Computed values

With HSE06+D3(BJ), we obtain for VHfS4 in P-6m2 a calculated E_g of 0.00 eV.
Calculations on BeZn2CdTe4 in Pm with PBEsol (remark: without LO-TO splitting) yield a highest-frequency Γ mode without LO–TO splitting of 438 1/cm.